formula; case; method; remark; result
amorphous SiO2 with 4.1 OH per nm², carrying the product of O-H* + RuCp2 → O-Ru(C5H5)* + CpH; reaction Ru(C5H5)* + H2 → RuH* + CpH, 1.45 nm² cell; r²SCAN+rVV10; "not checked against measurements; one patch of a glass that a learned potential made; the precursor's own reaction is doubtful; the slab has a lower form"; "final-state energy with products adsorbed, relative to reactants at infinite separation 0.01 eV; reaction energy to the fully separated products, referenced to the separated reactants 4.00 eV; reaction energy from the separated reactants to the separated products, with the surface annealed 2.60 eV; by-product desorption energy 4.00 eV"
BOC(CH3)(CHC(CH3)(O))_ad → acac_ad + B_ad on rhodium (111); acac: acetylacetonate; rev-vdW-DF2; not checked against measurements; reaction energy at infinite separation of the adsorbed species 1.02 eV
reaction Ru(acac)2* + O* → Ru(acac)* + CH3C(O)2CHC(CH3)O* on Ru(10-15); acac: acetylacetonate; optB88-vdW//rev-vdW-DF2; this method puts whole depositions too far uphill; reaction energy at infinite separation of the adsorbed species 0.43 eV
the reaction RuCl* → Ru* + Cl* on Al-terminated RuAl(100) precovered with 5.6 CH3 per nm²; 1.07 nm² cell; r²SCAN+rVV10//rev-vdW-DF2; this method puts whole depositions too far uphill; reaction energy at infinite separation of the adsorbed species -0.18 eV
SiClOH_ads → SiOH_ads + Cl_ads on silicon-terminated tetragonal WSi2(112); -; rev-vdW-DF2; not checked against measurements; reaction energy at infinite separation of the adsorbed species -0.17 eV
dissociation step *CCHCHCCCO → *CCHCHCC + *CO on the (111) facet of Mo; -; RPBE//rev-vdW-DF2; not checked against measurements; reaction energy at infinite separation of the adsorbed species -0.24 eV
amorphous InGaZnO4 with 6.9 OH/nm²; "reaction O-H* + Ru(tmm)(CO)3 → O-Ru(CO)3(tmm·H)* (Ru(tmm)(CO)3 = tricarbonyl(trimethylenemethane)ruthenium) at a full inhibitor layer of butanethiol (bound by BuSH + OH* → C4H9S* + H2O; 5.2 per nm²), less one molecule per cell,, in-plane cell area 1.16 nm²"; optB88-vdW//r²SCAN+rVV10; "not checked against measurements; one patch of a glass that a learned potential made; the slab has a lower form"; final-state energy with products adsorbed, relative to reactants at infinite separation 1.78 eV
reaction cyclo[CH2CHCHCHCHCH]* → C6H6* + H* on Si-terminated C49-TiSi2(021) (axes a < c < b); -; rev-vdW-DF2; "not checked against measurements; the surface itself rearranges"; reaction energy at infinite separation of the adsorbed species -0.10 eV
clean (110) facet of W; "reaction [C5H4N]* + Mo(CO)6 → [C5H4N]Mo(CO)5* + CO at a full inhibitor layer of pyridine (bound by pyridine → C5H4N* + ½ H2; 4.7 per nm²), less one molecule per cell,, in-plane cell area 1.48 nm²"; rev-vdW-DF2//r²SCAN+rVV10; "not checked against measurements; other bonds change too"; reaction energy to the fully separated products, referenced to the separated reactants -0.85 eV
bare amorphous Al2O3; reaction MoCl5 → MoCl4* + Cl*, 1.11 nm² cell; optB88-vdW//r²SCAN+rVV10; "not checked against measurements; one patch of a glass that a learned potential made"; final-state energy with products adsorbed, relative to reactants at infinite separation -3.08 eV
HfO2 with an amorphous structure; reaction Hf-O + CH3OH → Hf-OCH3 + H-O of one molecule with one Hf-O bond, at one representative 2.17 Å Hf–O bond, attacked Hf coordinated by 7 O, leaving O by 4 Hf at 101°, 106° and 130° to that bond; PBE0-D3(BJ) on r²SCAN+rVV10 geometries; "the same calculation in r2SCAN+rVV10 missed its lab check on reaction energies; a learned potential made the glass; other bonds change too; the search is unsure in glasses with a metal; the attacked bond doesn't fully break"; ΔEr with respect to the isolated gas molecule and the empty glass host (exothermic if < 0) 2.78 eV
conversion of adsorbed CH3CHC(O)CHCHCHC and adsorbed oxygen into adsorbed CH3CHC(O)CCHCHC and adsorbed OH on Ir(111); -; RPBE//rev-vdW-DF2; not checked against measurements; reaction energy at infinite separation of the adsorbed species 0.32 eV
β-Si3N4(0001) with 6.0 Si-H and 6.0 NH per nm²; reaction N-H* + SiMe3(NMe2) → N-SiMe3* + HNMe2 (SiMe3(NMe2) = (dimethylamino)trimethylsilane), 1.50 nm² cell; r²SCAN+rVV10; not checked against measurements; "final-state energy with products adsorbed, relative to reactants at infinite separation -0.03 eV; reaction energy to the fully separated products, referenced to the separated reactants 0.30 eV; by-product desorption energy 0.33 eV"
H2O* dissociation to OH* and H* on the Al/Ni-terminated NiAl(110) surface at a preadsorbed O coverage of 10.7 nm⁻²; slab cell with a surface area of 0.94 nm²; rev-vdW-DF2; "not checked against measurements; the surface itself rearranges; an adsorbed state may be short-lived"; reaction energy at infinite separation of the adsorbed species -0.32 eV
the reaction CH3C(CH)OH* → CH3C(CH)O* + H* on Si-terminated CoSi2(111); -; optB88-vdW//rev-vdW-DF2; not checked against measurements; reaction energy at infinite separation of the adsorbed species -0.80 eV
clean (111) facet of Cu; "reaction CoCp2 → Co(C5H5)* + C5H5* (CoCp2 = bis(cyclopentadienyl)cobalt) at a full inhibitor layer of acetylacetone (enol) (bound by Hacac → C5H7O2* + ½ H2; 2.7 per nm²), less one molecule per cell,, in-plane cell area 1.48 nm²"; rev-vdW-DF2//r²SCAN+rVV10; "not checked against measurements; the inhibitors move aside, over an unknown barrier"; final-state energy with products adsorbed, relative to reactants at infinite separation -0.74 eV
otherwise clean Si(001)-2×1 at ε∥ = +1.5%; "reaction SiH2Cl* → SiH2* + Cl* (decomposition of an adsorbed fragment; the group's Cl moves to a surface Si atom that is three or more bonds from its site, and its Si atom bonds to a surface Si atom that is two bonds from its site) at the two atoms of one dimer (Si-SiH2Cl and Si-Cl), in-plane supercell area 2.44 nm²"; rev-vdW-DF2//r²SCAN+rVV10; "not checked against measurements; a bare dimer is flat rather than buckled in some state; on this stretched face a flat dimer may be lower; the path was followed in a higher electronic state"; ΔrE -0.36 eV
scission of surface-bound CH3N(CH2)CH2CH2N(CH3)CH3 into surface-bound CH3N(CH3)CH2CH2NCH3 and CH2 on the Ni/Si termination of NiSi(111); -; RPBE//rev-vdW-DF2; not checked against measurements; reaction energy at infinite separation of the adsorbed species -1.09 eV
the reaction CHCHCH* → CHCHC* + H* on Ni-terminated δ-Ni2Si(100) (axes b < a < c); -; optB88-vdW//rev-vdW-DF2; not checked against measurements; reaction energy at infinite separation of the adsorbed species 0.32 eV
otherwise H-covered 4H-SiC(11-20); "reaction SiH2(g) → SiH2* (addition to dangling bonds; one Si atom bonds to the bare site) at a bare Si atom, a neighbouring C bears H, 1.07 nm² cell"; rev-vdW-DF2//r²SCAN+rVV10; "not checked against measurements; a structure isn't fully relaxed"; energy of reaction, from isolated reactants to product -2.50 eV
the reaction Ti(CH3)Cl3* → Ti(CH2)Cl3* + H* on Al-terminated γ-TiAl(110); -; RPBE//rev-vdW-DF2; this method puts whole depositions too far uphill; reaction energy at infinite separation of the adsorbed species 0.30 eV
MoOBr2(ads) → MoBr2(ads) + O(ads) on Si-terminated Mo3Si(110); -; RPBE//rev-vdW-DF2; this method puts whole depositions too far uphill; reaction energy at infinite separation of the adsorbed species 0.04 eV
reaction chd* → cyclo[CH2CHCHCHCHCH]* + H* on Mo/N-terminated β-Mo2N(001); chd: 1,3-cyclohexadiene; r²SCAN+rVV10//rev-vdW-DF2; not checked against measurements; reaction energy at infinite separation of the adsorbed species -0.28 eV
bare (100) face of TiN; "reaction HfCl4 → HfCl4* (between the inhibitors) at a full inhibitor layer of ethanol (bound by EtOH → C2H5O* + ½ H2; 6.7 per nm²), less one molecule per cell,, in-plane cell area 1.78 nm²"; r²SCAN+rVV10; not checked against measurements; final-state energy with products adsorbed, relative to reactants at infinite separation -1.81 eV